Computed values

compound & system & method & remark & result \\
\hline
amorphous Al2O3 on amorphous InGaZnO4 & O atom (bonded to 1 H at 1.00 Å, 1 Ga at 1.90 Å and 1 Zn at 1.95 Å; bonded to the added H; 1.5 Å into the amorphous InGaZnO4 from the interface) at an O vacancy with added 2 H (charge +2; 1.7 Å into the amorphous InGaZnO4 from the interface) in a stack & r2SCAN ΔSCF on HSE06 geometries & atoms' shifts narrowly missed their lab check; one small model of the interface & ΔBE(O 1s) vs. the interior mean of defect-free amorphous InGaZnO$_4$ 2.06 eV \\
amorphous In-Zn oxide (In:Zn = 1:2) & O atom (neighbours Zn at 1.95 Å (which has 4 O), Zn at 2.03 Å (4 O), Zn at 2.06 Å (4 O), In at 2.18 Å (6 O)), defect-free, quenched sample 6 & LAK ΔSCF on r2SCAN geometries & not checked against measurements; a learned potential made the glass & ΔE$_B$(O 1s) with respect to the pristine-film O average 0.31 eV \\
low-cristobalite SiO$_2$ (101) facet terminated by single silanols at 4.9/nm² & O atom (in C4H12NO3Si; bonded to 2 O) of the adsorbed product of the step O-SiMe2(NMe2)* + O3 → O-SiMe(NMe2)(OOOMe)* (earlier: SiMe2(NMe2)2 binds at O-H and loses NMe2 as HNMe2), θ = 0.61 nm⁻² & HSE06 ΔSCF on r2SCAN+rVV10 geometries & not checked against measurements; the product may have lower forms; less sure, as electrons probably drifted into a level that the hole pulls down & O 1s CLS vs. O bonded to 2 O in gas-phase O$_3$ -7.26 eV \\
buckled-dimer Si$_{0.5}$Ge$_{0.5}$(100)p(2×2) surface without adsorbates & O atom (in OH; bonded to H, and to Si of the surface) of reacted H2O2 (split into OH (on Ge and Si) and OH (on Si)), θ = 0.82 nm⁻² & HSE06 ΔSCF on r2SCAN+rVV10 geometries & not checked against measurements; one random arrangement of the alloy; other products may be lower & shift in oxygen 1s binding energy from that of oxygen bonded to hydrogen and oxygen in H$_2$O$_2$ vapor -3.84 eV \\
Ga$_2$O$_3$ with an amorphous structure & O atom (neighbours Ga at 1.86 Å (which has 4 O), Ga at 1.87 Å (4 O), Ga at 1.92 Å (4 O); 2.07 Å from the defect) at an O vacancy (charge +2; the missing O was bonded to 3 Ga; nearest metals Ga at 2.1 Å, Ga at 2.2 Å, Ga at 3.0 Å, Ga at 3.1 Å and Ga at 3.3 Å) & HSE06 ΔSCF on r2SCAN geometries & not checked against measurements; a learned potential made the glass; without the cell's charged background, about 0.2 eV higher per unit of positive charge & ΔE$_B$(O 1s) with respect to the pristine-film O average 1.18 eV \\
a-SiO$_2$-coated a-InGaZnO$_4$ & O atom (bonded to 1 H at 0.99 Å and 2 In at 2.08 to 2.14 Å; bonded to the added H; 1.0 Å into the amorphous InGaZnO4 from the interface) at a Ga vacancy with added 2 H (charge -1; 2.4 Å into the amorphous InGaZnO4 from the interface) in a stack & PBEsol ΔSCF on HSE06 geometries & atoms' shifts narrowly missed their lab check; one small model of the interface; includes a wider rearrangement of the stack; atoms move off their sites & defect-induced shift in the O 1s binding energy of the same atom 0.80 eV; O 1s initial-state shift referenced to the same atom without the defect 0.25 eV; final-state component of the O 1s CLS vs. the same atom in the defect-free cell 0.55 eV \\
amorphous 3:1:1 indium-gallium-zinc oxide & O atom (neighbours Ga at 1.87 Å (which has 4 O), In at 2.04 Å (5 O), In at 2.04 Å (4 O); 2.4 Å from the defect) at an O vacancy holding one H (charge +1; as H on metal; the missing O was bonded to 4 In; nearest metals In at 2.1 Å, In at 2.3 Å, In at 2.3 Å, In at 2.5 Å and In at 3.1 Å) & LAK ΔSCF on r2SCAN geometries & not checked against measurements; a learned potential made the glass; without the cell's charged background, about 0.2 eV higher per unit of positive charge & ΔE$_B$(O 1s) with respect to the pristine-film O average 0.38 eV \\
amorphous 3:2:1 indium-gallium-zinc oxide & O atom (neighbours Zn at 1.92 Å (which has 5 O), In at 2.14 Å (5 O), In at 2.28 Å (6 O), In at 2.44 Å (5 O)), quenched structure 4, no defects & r2SCAN ΔSCF & not checked against measurements; a learned potential made the glass & ΔE$_B$(O 1s) with respect to the pristine-film O average -0.37 eV \\
amorphous InGaZnO4 of low density (5.53 g/cm³) & O atom (of a hydroxyl; neighbours Ga at 1.90 Å (which has 5 O), Zn at 2.10 Å (4 O), Zn at 2.13 Å (4 O); H at 0.993 Å; 0.99 Å from the defect) at interstitial H (charge +1; as a hydroxyl; nearest metals Ga at 2.3 Å, Zn at 2.4 Å, Zn at 2.5 Å, Zn at 2.5 Å and Ga at 2.9 Å) & LAK ΔSCF on r2SCAN geometries & a learned potential made the glass; without the cell's charged background, about 0.2 eV higher per unit of positive charge & ΔE$_B$(O 1s) with respect to the pristine-film O average 1.69 eV \\
amorphous HfO2 on amorphous In2O3 & O atom (bonded to 4 In at 2.08 to 2.31 Å; 2.1 Å from the defect's centre; 3.2 Å into the amorphous In2O3 from the interface) at an O vacancy (charge +2; 1.3 Å into the amorphous In2O3 from the interface) in a stack & HSE06 ΔSCF & atoms' shifts narrowly missed their lab check; one small model of the interface; includes a wider rearrangement of the stack & defect-induced shift in the O 1s binding energy of the same atom 1.09 eV \\
4H-SiC & $\mathrm{O_{C}}$-$\mathrm{Ti_{Si}}$ associate, 4H polytype, charge +2, on the C site with 4 Si at 1.88 to 1.90 Å and the Si site with 4 C at 1.88 to 1.89 Å, atom: O with 3 Si at 1.95 to 1.97 Å and 1 Ti at 2.05 Å, part of the defect & r2SCAN ΔSCF & such values missed their lab check & O 1s core-level shift with respect to O_C in the +2 charge state 0.01 eV; initial-state O 1s binding-energy shift with respect to the O_C defect with charge +2 -0.19 eV; core-hole screening contribution to the O 1s binding-energy shift with respect to substitutional O_C with charge +2 0.20 eV \\
amorphous In-Ga-O with In:Ga = 1:2 & O atom (of a hydroxyl; neighbours In at 2.17 Å (which has 5 O), In at 2.19 Å (6 O); H at 0.979 Å; 0.98 Å from the defect) at an O vacancy holding two H (charge +2; as one H on metal and a hydroxyl; the missing O was bonded to 2 Ga; nearest metals Ga at 1.8 Å, Ga at 2.0 Å, Ga at 2.7 Å, In at 3.3 Å and In at 3.5 Å) & r2SCAN ΔSCF & a learned potential made the glass; without the cell's charged background, about 0.2 eV higher per unit of positive charge & ΔE$_B$(O 1s) with respect to the pristine-film O average 0.97 eV \\
amorphous Ga-Zn-O with Ga:Zn = 1:2 & O atom (neighbours Zn at 1.93 Å (which has 4 O), Zn at 1.97 Å (4 O), Zn at 2.14 Å (5 O), Zn at 2.24 Å (4 O); 2.74 Å from the defect) at interstitial H (charge -1; as H on metal; nearest metals Zn at 1.6 Å, Zn at 1.7 Å, Zn at 2.3 Å, Zn at 2.5 Å and Ga at 2.9 Å) & HSE06 ΔSCF on r2SCAN geometries & not checked against measurements; a learned potential made the glass; usually not the lowest form at this charge; without the cell's charged background, about 0.2 eV higher per unit of positive charge & ΔE$_B$(O 1s) with respect to the pristine-film O average -1.07 eV \\
amorphous Al2O3 on amorphous SiO2 & O atom (bonded to 2 Al at 1.71 to 1.76 Å with an angle of 128°; 3.6 Å from the defect's centre; 3.6 Å into the amorphous Al2O3 from the other interface) at an O vacancy (charge -2; 4.4 Å into the amorphous Al2O3 from the interface) in a stack & PBEsol ΔSCF on HSE06 geometries & atoms' shifts narrowly missed their lab check; one small model of the interface; includes a wider rearrangement of the stack & defect-induced shift in the O 1s binding energy of the same atom -2.35 eV; O 1s initial-state shift referenced to the same atom without the defect -2.25 eV; final-state component of the O 1s CLS vs. the same atom in the defect-free cell -0.10 eV \\
a-HfO$_2$-coated a-SiO$_2$ & O atom (bonded to 1 H at 0.99 Å and 2 Hf at 2.19 Å; bonded to the added H; 6.0 Å into the amorphous HfO2 from the other interface) at interstitial H (charge +1; 5.8 Å into the amorphous HfO2 from the interface) in a stack & r2SCAN ΔSCF on HSE06 geometries & atoms' shifts narrowly missed their lab check; one small model of the interface & ΔBE(O 1s) vs. the interior mean of defect-free amorphous HfO$_2$ 1.11 eV \\
a-ZrO$_2$-coated a-Al$_2$O$_3$ & O atom (bonded to 2 Al at 1.74 Å and 1 Zr at 2.50 Å; 1.7 Å from the defect's centre; 1.8 Å into the amorphous Al2O3 from the interface) at an O vacancy (charge +2; 3.0 Å into the amorphous Al2O3 from the interface) in a stack & HSE06 ΔSCF & atoms' shifts narrowly missed their lab check; one small model of the interface; includes a wider rearrangement of the stack & defect-induced shift in the O 1s binding energy of the same atom 0.39 eV \\
aminated m-HfO$_2$(001) with 3.8 bridging NH$_2$/nm² and 3.8 bridging OH/nm² & O atom (bonded to C) of intact adsorbed CO2, θ = 0.95 nm⁻² & r2SCAN ΔSCF on r2SCAN+rVV10 geometries & not checked against measurements; the surface is metastable, as it has a lower form; at best metastable, as a reacted form is lower & O 1s core-electron binding energy shift (ΔCEBE) relative to O bound to C in an isolated CO$_2$ molecule -5.76 eV; initial-state contribution to the oxygen 1s chemical shift from oxygen bonded to carbon in CO$_2$ vapour -3.47 eV; core-hole screening part of the O 1s CLS relative to O bonded to C in an isolated CO$_2$ molecule -2.29 eV \\
amorphous In-Zn-O with In:Zn = 1:1 & O atom (neighbours Zn at 2.02 Å (which has 5 O), Zn at 2.05 Å (5 O), In at 2.23 Å (5 O), In at 2.31 Å (6 O); 2.51 Å from the defect) at an O vacancy with one H 2.0 Å away (charge -1; as H on metal; the missing O was bonded to 3 In and 1 Zn; the metals nearest to the vacant site are Zn at 1.5 Å, In at 2.0 Å, In at 2.3 Å, In at 2.8 Å and In at 3.0 Å) & HSE06 ΔSCF on r2SCAN geometries & not checked against measurements; a learned potential made the glass; it may ionize in a larger cell; metals trap two of the electrons, and in HSE06 such forms are almost never as stable as charge +1; without the cell's charged background, about 0.2 eV higher per unit of positive charge & ΔE$_B$(O 1s) with respect to the pristine-film O average -1.11 eV \\
amorphous 2:1:3 indium-gallium-zinc oxide & O atom (of a hydroxyl; neighbours Zn at 2.01 Å (which has 5 O), Zn at 2.01 Å (4 O), Zn at 2.02 Å (4 O); H at 0.971 Å; 0.97 Å from the defect) at interstitial H (charge +1; as a hydroxyl; nearest metals Zn at 2.2 Å, Zn at 2.4 Å, Zn at 2.4 Å, Zn at 2.5 Å and Zn at 3.2 Å) & r2SCAN ΔSCF & a learned potential made the glass; includes a lasting rearrangement of the glass; without the cell's charged background, about 0.2 eV higher per unit of positive charge & ΔE$_B$(O 1s) with respect to the pristine-film O average 1.41 eV \\
HfO2/SiO2 on Si(001) & O atom (bonded to 3 Hf at 2.03 to 2.17 Å; 5.2 Å from the defect's centre; 1.1 Å into the amorphous HfO2 from the SiO2/HfO2 interface nearest the channel's upper face) at an O vacancy (charge 0; 0.1 Å into the amorphous SiO2 from the SiO2/HfO2 interface nearest the channel's upper face) in a stack & r2SCAN ΔSCF on HSE06 geometries & atoms' shifts narrowly missed their lab check; one small model of the interface; includes this model's interface dipole & O 1s XPS chemical shift from the mean line inside the amorphous SiO$_2$ on the top face of the channel in the defect-free stack -1.57 eV \\
amorphous Hf0.5Zr0.5O2 on amorphous SiO2 & O atom (bonded to 1 Si at 1.60 Å and 1 Hf at 2.00 Å with an angle of 101°; 2.3 Å from the defect's centre; 1.4 Å into the amorphous SiO2 from the interface) at interstitial H (charge -1; 2.5 Å into the amorphous SiO2 from the interface) in a stack & PBEsol ΔSCF on HSE06 geometries & atoms' shifts narrowly missed their lab check; one small model of the interface & defect-induced shift in the O 1s binding energy of the same atom -0.26 eV; O 1s initial-state shift referenced to the same atom without the defect -0.28 eV; final-state component of the O 1s CLS vs. the same atom in the defect-free cell 0.02 eV \\
amorphous Ga-Zn oxide (Ga:Zn = 2:1) & O atom (neighbours Ga at 1.87 Å (which has 4 O), Ga at 1.87 Å (4 O), Zn at 1.92 Å (4 O); 3.9 Å from the defect) at an O vacancy (charge 0; the missing O was bonded to 3 Ga; nearest metals Ga at 1.4 Å, Ga at 2.2 Å, Ga at 2.8 Å, Zn at 3.3 Å and Ga at 3.3 Å) & HSE06 ΔSCF on r2SCAN geometries & not checked against measurements; a learned potential made the glass & ΔE$_B$(O 1s) with respect to the pristine-film O average 0.72 eV \\
amorphous 2:3:1 indium-gallium-zinc oxide & O atom (neighbours Ga at 1.94 Å (which has 5 O), In at 2.14 Å (6 O), Zn at 2.14 Å (4 O), In at 2.17 Å (6 O); 4.0 Å from the defect) at an O vacancy holding one H (charge +1; as H on metal; the missing O was bonded to 2 Ga and 1 Zn; nearest metals Ga at 1.7 Å, Ga at 1.7 Å, Zn at 2.6 Å, Ga at 3.5 Å and Zn at 3.5 Å) & r2SCAN ΔSCF & not checked against measurements; a learned potential made the glass; includes a lasting rearrangement of the glass; without the cell's charged background, about 0.2 eV higher per unit of positive charge & ΔE$_B$(O 1s) with respect to the pristine-film O average -0.06 eV \\
SiO2 on Si(111) & O atom (bonded to 2 Si at 1.63 to 1.64 Å with an angle of 150°; 0.0 Å from the defect's centre; 4.2 Å into the amorphous SiO2 from the interface) at an O dangling bond (backed by one Si) (charge +1; 4.2 Å into the amorphous SiO2 from the interface) in a stack & PBEsol ΔSCF on HSE06 geometries & atoms' shifts narrowly missed their lab check; one small model of the interface; atoms move off their sites; the defect has rebonded away from its first site; a final state kept from drawing electrons into an empty level; not converged with the cell's size & ΔBE(O 1s) vs. the interior mean of defect-free amorphous SiO$_2$ 0.07 eV; O 1s core-level shift in the initial-state approximation, relative to the average for atoms inside the amorphous SiO$_2$ in the absence of the defect 0.39 eV \\
bare Ti(0001) surface & O atom (in C6H5CoO; bonded to C, and to 3 Ti of the surface) of the adsorbed product of the step CoCp(CO)2 → Co(C5H5)(CO)* + CO*, θ = 0.84 nm⁻² & RPBE ΔSCF on r2SCAN+rVV10 geometries & not checked against measurements; the product may have lower forms & ΔE$_B$(O 1s) + Φ(adsorbate-free surface), relative to gaseous (C5H5)Co(CO)2, O bonded to C -2.42 eV \\
bare hexagonal La2O3(0001) & surface O atom (bonded to O and 3 La; 1.4 Å below the adsorbate-free surface's top heavy atom) beside reacted F2 (split into 2 × F (on La)), coverage 0.83 per nm² & PBEsol ΔSCF on r2SCAN+rVV10 geometries & its lab check passed, but had no case like this; the substrate's O line converged slowly; other products may be lower; a little less sure, as it converged slowly & O 1s binding energy shift relative to the substrate peak 2.97 eV \\
amorphous In-Zn-O with In:Zn = 2:1 & O atom (neighbours Zn at 2.06 Å (which has 4 O), In at 2.17 Å (5 O), In at 2.18 Å (6 O), In at 2.18 Å (5 O); 3.25 Å from the defect) at an O vacancy (charge 0; the missing O was bonded to 3 In and 1 Zn; nearest metals In at 1.6 Å, Zn at 1.8 Å, In at 2.0 Å, In at 2.9 Å and In at 3.7 Å) & LAK ΔSCF on r2SCAN geometries & not checked against measurements; a learned potential made the glass; includes a lasting rearrangement of the glass & ΔE$_B$(O 1s) with respect to the pristine-film O average 0.03 eV \\
am-Al$_2$O$_3$ with a surface OH concentration of 7.2 per nm² & O atom (bonded to S) of intact adsorbed MeSO3H, θ = 0.90 nm⁻² & HSE06 ΔSCF on r2SCAN+rVV10 geometries & not checked against measurements; one small patch, and a learned potential made the glass; the surface is metastable, as it has a lower form; at best metastable, as a reacted form is lower & core-level O 1s binding-energy shift (relative to O bonded to S in gaseous MeSO3H, 1.43 Å from its heavy neighbour) -0.75 eV \\
amorphous 2:1:1 indium-gallium-zinc oxide & O atom (neighbours Ga at 1.88 Å (which has 4 O), Zn at 1.98 Å (4 O), Zn at 2.15 Å (5 O), In at 2.23 Å (6 O)), quenched structure 8, no defects & HSE06 ΔSCF on r2SCAN geometries & not checked against measurements; a learned potential made the glass & ΔE$_B$(O 1s) with respect to the pristine-film O average -0.30 eV \\